Calculated properties

monoclinic Zn₂P₂O₇ (zinc pyrophosphate) (P2₁/c, #14) by SCAN → electron effective mass 0.43 m0
monoclinic Sn₃Ge₃STe₅ (Cm, #8) by PET-OMAD-S (machine-learned potential) (remark: without LO-TO splitting) → highest Γ-point phonon frequency 191 cm⁻¹
cubic V₃Ag (Pm-3m, #221) by LAK → calculated VBM–CBM gap 0.0 eV
monoclinic Sn₈TeO₇ (Cm, #8) by r2SCAN+rVV10 → average of the 3 shortest interatomic distances from the O site 2.131 Å
CoIrNi2Cu2 (C2/m) by rMS-RPBEl (remark: doubtful: it includes the strain energy of another functional's geometry) → formation energy 0.1 eV per atom
orthorhombic LuTaO₄ (lutetium tantalate) (Cmc2₁, #36), under uniaxial strain of +3% in the [001] direction by TASK → calculated VBM–CBM gap 4.6 eV
CaLu2TiP4 (P2/m) by SCAN+rVV10 → DOS near E_F (about ±0.2 eV) 0.155 states/eV per atom
AgSbTe2 (R-3m) by DFT-LDA → DOS near E_F (about ±0.2 eV) 0.293 states/eV per atom, average electron speed at the Fermi level 7.245 10⁵ m/s